Task: estimate the r2SCAN+rVV10 result for rhombohedral TiNb4C5 (R-3m, no. 166) (remark: doubtful: it includes the strain energy of another functional's geometry).
Answer: enthalpy of formation -0.79 eV atom⁻¹

Q: What does HSE06 give for TaFeIrNi (Pmmm) (remark: doubtful: it includes the strain energy of another functional's geometry)?
A: The enthalpy of formation is -0.37 eV atom⁻¹.

Q: What does SevenNet-0 (machine-learned potential) give for orthorhombic CaSrBa2P2O (Cmme, no. 67)?
A: The enthalpy of formation is -1.64 eV atom⁻¹.

Q: What does r²SCAN give for rhombohedral AuBa2N (R-3m, no. 166)?
A: The enthalpy of formation is -0.71 eV atom⁻¹.

Task: estimate the vdW-DF-C09 result for triclinic Fe9O10 (P-1, no. 2) (remark: not the ground state; doubtful: it includes the strain energy of another functional's geometry).
Answer: enthalpy of formation -1.17 eV atom⁻¹

Task: estimate the rev-vdW-DF2 result for trigonal VWSSe3 (P3m1, no. 156).
Answer: enthalpy of formation -0.60 eV atom⁻¹

Q: What does r²SCAN give for monoclinic K2CAs2 (C2/m, no. 12)?
A: The enthalpy of formation is -0.13 eV atom⁻¹.

Task: estimate the PBEsol result for AgLi2AcBi2 (P-3m1).
Answer: enthalpy of formation -0.59 eV atom⁻¹

Task: estimate the PBEsol result for rhombohedral InKI3 (R3, no. 146).
Answer: enthalpy of formation -1.05 eV atom⁻¹

Q: What does rev-vdW-DF2 give for monoclinic V2Te9 (C2/c, no. 15)?
A: The enthalpy of formation is -0.14 eV atom⁻¹.

Q: What does LDA give for tetragonal GeIn2Te4 (I-4, no. 82) (remark: doubtful: it includes the strain energy of another functional's geometry)?
A: The enthalpy of formation is -0.08 eV atom⁻¹.

Task: estimate the PET-OMat-S (machine-learned potential) result for monoclinic Pt10Pd4CoFe (C2/m, no. 12).
Answer: enthalpy of formation -0.03 eV atom⁻¹